Calculated properties

When Nb on Si's site in diamond cubic Si (Fd-3m) (charge 0, spin 1/2, about D2d symmetry, nucleus: Si with 4 Si at 2.35 to 2.36 Å, 7.7 Å from the atom with the most spin, mean of 8 alike) is calculated with r2SCAN on HSE06 geometries (remark: the isotropic part lacks core polarization), the isotropic ²⁹Si hyperfine coupling a is -1.51 MHz and the axial ²⁹Si hyperfine coupling b (A∥ = a + 2b) is 0.08 MHz.